W2SiC (Imm2)
functional: DFT (LDA)
remark: doubtful: it includes the strain energy of another functional's geometry
formation energy referenced to the P-6m2 phases of WC and WSi: 405.6 meV per atom